Within PBEsol+DMFT, CMo2N3Zr2 (space group Imm2) (ε_[010] = +1%, uniaxial) is found to have a largest lasting moment of a d shell in the paramagnet of 0.199 μB, a largest instantaneous moment of a d shell of 1.718 μB and a mass enhancement of the quasiparticles of 1.173.
Within DFT-r2SCAN, MgV4Co5 (space group P4/mmm) (remark: doubtful) is found to have a net magnetic moment of 0.72 μB/atom.